Computed values

[HSE06@PBE] K3OI (Pm-3m): calculated minimum vertical band gap = 2.640 eV
[B3LYP] Li3As (P63/mmc), on the lattice of Li3P: calculated minimum vertical band gap = 3.479 eV